Calculated properties

Formula & Space group & Case & Method & Remark & Result \\
\hline
CsGa5Sb6 & Pnn2 & - & HSE & - & theoretical direct gap E_g^dir 1.25 eV \\
Sn3O4 & P42/mbc & - & r²SCAN & - & net magnetization 0.0 Bohr magnetons per atom \\
BLu & R-3m & - & r²SCAN+rVV10 & - & compression modulus 104 GPa \\
PbGe5O12 & P2 & - & r²SCAN & - & rigidity modulus 120 GPa; modulus of elasticity in tension 306 GPa \\
Cs2GeCl2F2 & Pnma & (201) surface & r²SCAN+rVV10 & perhaps lowered by a distortion & surface energy σ 0.2 J/m² \\
GeMgSe4Tl2 & C2/c & - & r²SCAN+rVV10 & - & average volume per atom 28 A^3/atom \\
O8Ti3Zr & P2 & - & r²SCANh & - & low-frequency dielectric constant 57 \\
AsBeGaTe & R3m & - & r²SCAN & - & net magnetization 0.0 Bohr magnetons per atom \\
MgZn4S5 & I-4 & temperature: 300 & r²SCAN+rVV10 & - & phonon thermal conductivity κ_ph in the direction where it is highest, from the Boltzmann equation with r2SCAN at 300 K 21.27 W/m-K; κ_L (avg., isotopically pure, 300 K, r2SCAN-BTE) 21.89 W/m-K; four-phonon (4ph) share of scattering among the phonons responsible for heat transport at 300 K from the Peierls–Boltzmann equation in r2SCAN 13.2 %; MFP below which phonons contribute 50% of κ_lat at 300 K (r²SCAN, BTE) 304.3 nm; a-axis lattice thermal conductivity at 300 K (r2SCAN, phonon BTE) 21.27 W/m-K; lattice thermal conductivity along the b axis at 300 K (BTE, r2SCAN) 21.27 W/m-K \\
C2HfN2Ta3 & P4/mmm & - & GGA-PBEsol & - & average volume per atom 11 A^3/atom \\
BP7O10N6 & P1 & - & r²SCAN & - & net magnetization 0.0 Bohr magnetons per atom \\
CaPo & P63/mmc & temperature: 300 & Boltzmann equation in PET-MAD, on a structure that the potential relaxed and DFT didn't & - & coherence fraction κ_C/κ_L at 300 K (MLIP, BTE) 6.44 %; four-phonon scattering fraction for heat-carrying phonons at 300 K (BTE, MLIP) 9.2 %; Λ_50 at 300 K (phonon BTE, MLIP) 46.0 nm; κ_L along a at 300 K (MLIP, BTE) 3.44 W/m-K; κ_ph,b (300 K, MLIP + BTE) 3.44 W/m-K; lattice contribution to the c-axis thermal conductivity at 300 K from Boltzmann transport theory with a machine learning potential (MLP) 3.21 W/m-K \\